Simulation summary

Crystal  Space group  System  Method  Remark  Heat of formation [eV atom⁻¹]
BiSbSe4Sn  R3m, no. 160  -  PET-MAD-S 1.6 (machine-learned potential)  doubtful: it includes the strain energy of another functional's geometry  -0.36
GdNi6Pr2Zn9  P6/mmm, no. 191  -  PBE+U  -  -0.37
NbVC2  R3m  -  DFT-PBEsol  -  0.10
ordered CdS0.6Se0.4  R3m, no. 160  -  DFT-PBE  -  -0.62
SbGaPAs  Pm  -  PET-MAD-S 1.6 (machine-learned potential)  -  -0.03
TaCl2I2  Immm  -  rev-vdW-DF2  -  -1.17
ordered Sr0.5Ca0.5TiO3  I-42m, no. 121  -  DFT-PBEsol  -  -3.27
Pb7S4Se3  R-3m, no. 166  R-3m-type order, 43% pairs of dissimilar atoms  SCAN  doubtful: it includes the strain energy of another functional's geometry  -0.61
GaGe2ScSe5  P3m1, no. 156  -  DFT (r2SCAN)  doubtful: it includes the strain energy of another functional's geometry  -0.72
GeSi11  Cm, no. 8  -  DFT-PBE  -  0.01
CdSeTe5Zn5  P3m1, no. 156  -  SevenNet-l3i5 (machine-learned potential)  -  -0.49
InN5Sc3Y  Imm2, no. 44  -  DFT-PBE  -  -1.45